hexafluoroacetylacetone (enol) adsorbed on bare Ru(0001), coverage 0.99 per nm², intact
functional: rev-vdW-DF2
shortest adsorbate–surface C–Ru distance: 2.13 Å